ordered Sn2SiTe0.5Se0.5 (space group #187) was studied in SCAN, where its near-Fermi-level density of states (DOS, window half-width ≈ 0.2 eV) equals 0.382 states/eV per atom.
Within r2SCAN, Sr2LaRuO6 (space group #123) (remark: doubtful) is found to have a near-Fermi-level density of states (DOS, window half-width ≈ 0.2 eV) of 0.222 states/eV per atom and a spin polarisation near the Fermi level of -29.88 %.
Within r²SCAN+SOC, Ag3Al5 (space group #47) is found to have a near-Fermi-level density of states (DOS, window half-width ≈ 0.2 eV) of 0.338 states/eV per atom.
Ti5Ir (space group C2/m) was studied in HSE06, where its near-Fermi-level density of states (DOS, window half-width ≈ 0.2 eV) equals 0.918 states/eV per atom.
Within LDA, IrCu6 (space group #166) is found to have a near-Fermi-level density of states (DOS, window half-width ≈ 0.2 eV) of 0.397 states/eV per atom.
PdCo2Pt5Ni2 (space group #10) (-2% strain applied along the [100] axis) was studied in HSE06, where its near-Fermi-level density of states (DOS, window half-width ≈ 0.2 eV) equals 0.268 states/eV per atom, its spin polarisation near the Fermi level equals -0.58 %, its largest atomic spin magnetic moment equals 2.453 μ_B, its strain energy E_s equals 3.049 meV per atom and its uniaxial stress σ (positive in tension) equals -3.369 GPa.
NiAs-type niobium monosulfide (+3% strain applied along the [1-100] axis) was studied in LDA, where its near-Fermi-level density of states (DOS, window half-width ≈ 0.2 eV) equals 0.669 states/eV per atom and its mean Fermi velocity ⟨v_F⟩ equals 5.140 10⁵ m/s.
Cr2FeGaN (space group #123) (under biaxial strain of +1.2% in the (001) plane) was studied in LDA, where its near-Fermi-level density of states (DOS, window half-width ≈ 0.2 eV) equals 0.891 states/eV per atom, its spin polarisation near the Fermi level equals -5.74 %, its largest atomic spin magnetic moment equals 0.977 μ_B, its E_MCA (positive: easy axis, negative: easy plane) equals 0.002 meV per atom, its K_MCA (> 0 for an easy axis) equals 0.025 MJ/m³ and its orbital moment of the most magnetic element equals 0.062 μ_B.